An O atom (bonded to 2 In and 1 Ga at 1.85 to 2.16 Å) in amorphous In-Ga-O with In:Ga = 1:2 (quenched sample no. 5, free of defects) was studied in HSE06 on r2SCAN geometries (remark: such values missed their lab check; a learned potential made the glass), where its ¹⁷O C_Q equals 6.31 MHz. An O atom (bonded to 1 Ga and 3 Zn at 1.85 to 2.13 Å) in amorphous Ga-Zn-O with Ga:Zn = 2:1 (quenched sample no. 6, free of defects) was studied in DFT (r2SCAN) (remark: such values missed their lab check; a learned potential made the glass), where its ¹⁷O C_Q equals 2.85 MHz and its electric field gradient asymmetry parameter equals 0.72. An O atom (bonded to 3 Ga; 2.47 Å from the defect) at interstitial H (charge -1; as H on metal; nearest metals Ga at 1.7 Å, Zn at 1.9 Å, Ga at 2.5 Å, Ga at 2.6 Å and Ga at 3.2 Å) in amorphous In-Ga-Zn-O (In:Ga:Zn = 1:4:1) was studied in HSE06 on r2SCAN geometries (remark: such values missed their lab check; a learned potential made the glass; usually not the lowest form at this charge), where its ¹⁷O C_Q equals -5.03 MHz. Within DFT (r2SCAN), an O atom (bonded to 4 In; to 3 In without the defect; 2.74 Å from the defect) at interstitial H (charge -1; as H on metal; nearest metals In at 1.8 Å, Zn at 1.9 Å, In at 2.8 Å, Zn at 2.9 Å and In at 2.9 Å) in amorphous In-Zn-O with In:Zn = 5:1 (remark: such values missed their lab check; a learned potential made the glass; usually not the lowest form at this charge) is found to have a ¹⁷O C_Q of 1.18 MHz and an electric field gradient asymmetry parameter of 0.80. Within HSE06 on r2SCAN geometries, an O atom (bonded to 2 In, 1 Ga and 1 Zn at 1.86 to 2.39 Å) in amorphous In-Ga-Zn oxide (In:Ga:Zn = 4:1:1) (defect-free, quenched sample 7) (remark: such values missed their lab check; a learned potential made the glass) is found to have a ¹⁷O C_Q of 3.69 MHz. Within HSE06 on r2SCAN geometries, an O atom (bonded to 3 In and 1 Ga; 2.83 Å from the defect) at an O vacancy with one H 2.1 Å away (charge -1; as H on metal; the missing O was bonded to 3 Ga; the metals nearest to the vacant site are Ga at 1.7 Å, In at 1.7 Å, Ga at 2.7 Å, Ga at 3.3 Å and Ga at 3.4 Å) in amorphous In-Ga-O with In:Ga = 1:1 (remark: such values missed their lab check; a learned potential made the glass; metals trap two of the electrons, and in HSE06 such forms are almost never as stable as charge +1; includes a lasting rearrangement of the glass) is found to have a ¹⁷O C_Q of -2.64 MHz. Within DFT (r2SCAN), an O atom (bonded to 3 Ga at 1.86 to 1.92 Å) in amorphous Ga-Zn-O with Ga:Zn = 1:5 (quenched sample no. 3, free of defects) (remark: such values missed their lab check; a learned potential made the glass) is found to have a ¹⁷O C_Q of 6.20 MHz and an electric field gradient asymmetry parameter of 0.17. An O atom (bonded to 1 In and 2 Ga; 2.85 Å from the defect) at an O vacancy holding one H (charge +1; as H on metal; the missing O was bonded to 3 Ga; nearest metals Ga at 1.8 Å, Ga at 1.8 Å, Ga at 3.3 Å, Ga at 3.4 Å and Ga at 3.4 Å) in amorphous In-Ga-Zn-O (In:Ga:Zn = 1:3:2) was studied in LAK on r2SCAN geometries (remark: such values missed their lab check; a learned potential made the glass), where its ¹⁷O C_Q equals 4.50 MHz. An O atom (bonded to 1 Ga and 3 Zn; 2.23 Å from the defect) at an O vacancy (charge +2; the missing O was bonded to 1 In and 3 Zn; nearest metals Zn at 1.9 Å, Zn at 2.1 Å, In at 2.5 Å, Zn at 2.6 Å and Zn at 3.1 Å) in amorphous In-Ga-Zn-O (In:Ga:Zn = 2:1:3) was studied in LAK on r2SCAN geometries (remark: such values missed their lab check; a learned potential made the glass), where its ¹⁷O C_Q equals -2.36 MHz. Within DFT (r2SCAN), an O atom (bonded to 3 Ga at 1.88 to 1.89 Å) in amorphous Ga2O3 (defect-free, quenched sample 8) (remark: such values missed their lab check; a learned potential made the glass) is found to have a ¹⁷O C_Q of 6.38 MHz and an electric field gradient asymmetry parameter of 0.10. Within LAK on r2SCAN geometries, an O atom (bonded to 2 In and 2 Ga; to 2 In and 1 Ga without the defect; 2.99 Å from the defect) at an O vacancy holding one H (charge -1; as H on metal; the missing O was bonded to 2 In and 2 Zn; nearest metals In at 1.7 Å, Zn at 1.9 Å, In at 2.1 Å, Zn at 2.4 Å and Ga at 3.4 Å) in amorphous InGaZnO4 quenched at 3 K/ps (remark: such values missed their lab check; a learned potential made the glass; it may ionize in a larger cell; metals trap two of the electrons, and in HSE06 such forms are almost never as stable as charge +1) is found to have a ¹⁷O C_Q of -3.45 MHz. Within LAK on r2SCAN geometries, an O atom (bonded to 2 In and 1 Ga; 3.81 Å from the defect) at an O vacancy holding two H (charge 0; as two H on metals; the missing O was bonded to 1 In, 1 Ga and 1 Zn; nearest metals Ga at 1.8 Å, Zn at 1.9 Å, In at 2.2 Å, Ga at 3.2 Å and Ga at 3.5 Å) in amorphous In-Ga-Zn-O (In:Ga:Zn = 3:2:1) (remark: such values missed their lab check; a learned potential made the glass) is found to have a ¹⁷O C_Q of 4.47 MHz.